m-hafnium dioxide, phosphorus on the oxygen site (P_O), charge 0, spin 1/2, on the O site with 3 Hf at a mean 2.08 Å, about C1 symmetry, nucleus: O with 3 Hf at 2.06 to 2.17 Å, 2.59 Å from the atom with the most spin by r²SCAN on HSE06 geometries (remark: this charge is never the stable one; in a test radical the isotropic part was over 25% off the all-electron value) → isotropic ¹⁷O hyperfine constant A_iso -15.1 MHz, ¹⁷O dipolar hyperfine coupling T (A∥ = a_iso + 2T) -6.21 MHz
alpha-quartz SiO2 in P3221, C on O's site next to interstitial F, charge 0, spin 1/2, about C1 symmetry, nucleus: O with 2 Si at 1.61 Å, 2.86 Å from the atom with the most spin by DD-PBE0 on HSE06 geometries → isotropic ¹⁷O hyperfine constant A_iso -3.69 MHz, ¹⁷O dipolar hyperfine coupling T (A∥ = a_iso + 2T) -3.06 MHz, quadrupolar coupling constant χ of oxygen-17 -5.15 MHz, spin density integrated over the atom's Voronoi cell 0.017 electrons